Simulation summary

tetragonal Co₂Sc₂O₇ (space group #88) | r²SCAN+U | formation energy: -2.3 eV/atom